Calculated properties

Cr(NH3)2HP2O7·3H2O (P-1)
functional: r²SCAN+U+rVV10
mean Bader effective charge QB of N: -1.20 e
mean Bader effective charge QB of H: 0.56 e
mean Bader effective charge QB of Cr: 1.91 e
mean Bader effective charge QB of P: 3.87 e
mean Bader effective charge QB of O: -1.45 e

Sr2TaMoO6 (Fm-3m)
functional: r²SCAN+U
ΔE_hull: 22 meV/atom
crystal density: 6.85 g/cm³
DFT+SOC formation energy: -3.076 eV/atom

Zn3TeO6 (C2/c)
functional: r²SCAN
dNN(Te–O): 1.91 angstrom
dNN(Zn–O): 1.92 angstrom

K6FeBr8 (I4/mmm)
functional: r²SCAN+U+rVV10
Vzz at the Fe nucleus: 20.6 ×10²¹ V/m²
ηQ(Fe): 0.06

Rb2TlCo2F7 (Imm2)
functional: r²SCAN+U
site-averaged Co spin moment (incl. induced contributions): 3 μ_B

Y2Rh3Sn5 (Cmc21)
functional: r²SCAN
interband imaginary permittivity ε″ at 3 eV: 14
interband imaginary permittivity ε″ at 5 eV: 11

Ga2TeSe4 (I4/m)
functional: r²SCAN+rVV10
elastic stiffness C11: 57.8 GPa
elastic stiffness C12: -1.9 GPa
elastic stiffness C13: 13.7 GPa
elastic stiffness C33: 93.4 GPa
elastic stiffness C44: 21.8 GPa
elastic stiffness C66: 21.0 GPa

Ba2CaMnV2F14 (C2/c)
functional: r²SCAN+U
mean atoms-in-molecules (AIM) basin volume for Ba: 23.7 Å3
mean atoms-in-molecules (AIM) basin volume for Ca: 11.3 Å3
mean atoms-in-molecules (AIM) basin volume for Mn: 9.9 Å3
mean atoms-in-molecules (AIM) basin volume for V: 7.7 Å3
mean atoms-in-molecules (AIM) basin volume for F: 13.8 Å3

Rh4Ir5Pt (C2/m)
functional: r²SCAN
Rh 4d partial density of states at the Fermi level per eV per Rh atom: 1.13
Ir 5d partial density of states at the Fermi level per eV per Ir atom: 0.92
Pt 5d partial density of states at the Fermi level per eV per Pt atom: 0.80

HfO(SO4) (C2/c)
functional: r²SCAN
CBM effective mass: 2.40 m_e

Ag7Al3 (C2/m)
functional: r²SCAN
Re(ε) at 633 nm: -12
imaginary part of the relative permittivity at 633 nm: 13

CaTi4O8 (P-1)
functional: r²SCAN+U
largest spin magnetic moment in an atom-centered sphere: 0.65 μ_B
energy difference E_non-AM − EAM between the most stable non-altermagnetic and altermagnetic orders: -8.4 meV per magnetic atom

Ca2Pt3Ga4Ge (P-4m2)
functional: r²SCAN
number of electrons in occupied 4s states per Ge atom: 1.4
occupied Ge 4s band centre relative to EF: -8.60 eV
number of electrons in occupied 4p states per Ge atom: 2.9
occupied Ge 4p band centre relative to EF: -3.90 eV

Pd4Pt2Au3 (C2/m)
functional: r²SCAN
G-modulus: 45.7 GPa
elastic modulus: 127 GPa
Poisson's ratio: 0.39
crystal density: 16.4 g/cm³
bulk modulus: 191 GPa
AU: 1.7

LaCuNb2O7Cl (Pbam)
functional: r²SCAN
mh* along b: 2.9 m_e
hole effective mass along the a axis: 16 m_e
hole eff. mass (c direction): 27 m_e

Sc3Cu2Ga9 (Immm)
functional: r²SCAN
bare plasma frequency ωpl: 3.76 eV
r.m.s. Fermi speed: 4.82 ×10⁵ m/s
ρ0λ product: 18.3 ×10⁻¹⁶ Ω m²
ωp,min: 3.23 eV
maximum plasma frequency: 4.05 eV
product of bulk resistivity and mean free path (ρ0λ) along the optimal axis: 16.4 ×10⁻¹⁶ Ω m²

V3NiIr2Ga2Al (Amm2)
functional: r²SCAN
size of the Ga NMR quadrupolar coupling CQ: 24.9 MHz
highest ν_NQR(Ga): 12.7 MHz
Vzz at the Al nucleus: 1.64 ×10²¹ V/m²
ηQ(Al): 0.49
size of the Al NMR quadrupolar coupling CQ: 5.81 MHz
highest ν_NQR(Al): 1.67 MHz

K2NaPuBr6 (P21/c)
functional: r²SCAN+rVV10
total magnetic moment per atom: 0.50 μB per atom

BaCaMgSbAs (Cmc21)
functional: r²SCAN+rVV10 shifted to the HSE06 gap
long-wavelength index of refraction: 2.92
high-frequency relative permittivity: 8.53
RI at 589 nm: 3.68
birefringence Δn at long wavelengths: 0.102
Δn(589 nm): 0.372
direct absorption onset at α = 1 μm⁻¹: 1.85 eV

La6Ir3Ag (P21/m)
functional: r²SCAN
mean atoms-in-molecules (AIM) basin volume for La: 26.5 Å3
mean atoms-in-molecules (AIM) basin volume for Ir: 35.6 Å3
mean atoms-in-molecules (AIM) basin volume for Ag: 37.3 Å3

U3CrSb5 (P63/mcm)
functional: r²SCAN
formation enthalpy: -0.56 eV/atom

K2CrBr4 (P4/mmm)
functional: r²SCAN+U+rVV10
mean atoms-in-molecules (AIM) basin volume for K: 21.4 Å3
mean atoms-in-molecules (AIM) basin volume for Cr: 17.9 Å3
mean atoms-in-molecules (AIM) basin volume for Br: 39.6 Å3

Ba2PaBr8 (C2/m)
functional: r²SCAN+rVV10
ΔE_hull: 107 meV/atom
cohesive energy Ec: 4.16 eV/atom
crystal density: 4.33 g/cm³
DFT+SOC formation energy: -2.051 eV/atom

Bi2GeO5 (C2/c)
functional: r²SCAN
pressure derivative of the band gap: 56.1 meV/GPa
calculated change in band gap per unit volumetric strain: -2.75 eV
bulk modulus: 49.0 GPa